Calculations on HgCd$_{2}$S$_{2}$Se (No. 156) with PET-OMat-S (machine-learned potential) yield an arithmetic mean of the Voigt and Reuss shear moduli of 16.32 GPa, an isotropic Young's modulus in the Voigt–Reuss–Hill (VRH) scheme of 44.04 GPa, an elastic modulus C$_{11}$ of 75.48 GPa, an elastic modulus C$_{12}$ of 37.35 GPa, an elastic modulus C$_{13}$ of 32.48 GPa and an elastic modulus C$_{33}$ of 81.75 GPa. Calculations on Ta$_{2}$Ti$_{4}$CN (No. 164) with LDA yield an electronic DOS in a window of about ±0.2 eV centered on the Fermi energy of 0.949 states/eV per atom.